{"compound": "Rh thermal ALD on Rh(100) from the precursor [Rh(acac)(CO)₂] with consecutive O₃ and H₂ pulses", "system": "doses: 10 Pa for 2 s then 100 Pa for 10 s then 100 Pa for 10 s, with 5 s purges, acac: acetylacetonate", "method": "a mean-field microkinetic model on optB88-vdW//rev-vdW-DF2 (worse than guessing on published processes)", "remark": "this model missed its lab check; the model has no sink for the precursor's carbon, so any that stays limits growth; saturation is unsure, as dense layers rebuild the surface; self-limited growth", "net per-cycle Rh growth at 100 °C [atoms/nm²]": 2.2, "net per-cycle Rh growth at 200 °C [atoms/nm²]": 3.6, "net per-cycle Rh growth at 300 °C [atoms/nm²]": 4.0, "net per-cycle Rh growth at 400 °C [atoms/nm²]": 4.0}